Simulation summary

Compound  Symmetry  System  Theory  Result  measured
orthorhombic NbPdSi (niobium palladium silicide)  Pnma, no. 62  -2.4% (010) biaxial strain  HSE06  volume 14.6 Å³ per atom  -
4H-SiC  -  -  HSE06  calculated band gap 3.17 eV  band gap = 3.26 eV (4H, 300 K)
orthorhombic Ag4Cl2IBr  Ama2, no. 40  -  PBEsol  mean electron effective mass 0.20 electron masses  -
orthorhombic Sr4TiRuO8 (strontium titanium ruthenium oxide)  Cmmm, no. 65  -  PBEsol  formation energy -2.70 eV per atom  -
BaZrV2O8  P-3m1  -  PBEsol  median energy of the optical transitions 6.756 eV  -
monoclinic BeCuGaSe3 (beryllium copper gallium selenide)  Cm, no. 8  Cm-ordered, unlike-pair fraction 57%  HSE06  formation energy -0.68 eV per atom  -
Sr2TeI2  P-3m1  -  PBEsol+D3(BJ)  volume 38.6 Å³ per atom  -
tetragonal SrSnO3  I4/mcm, no. 140  uniaxial strain ∥ [110]: -3.6%, transverse dimensions constant  MACE-MPA-0 (machine-learned potential)  energy relative to the unstrained cell 14.53 meV/atom; uniaxial stress, positive in tension -9.918 GPa  -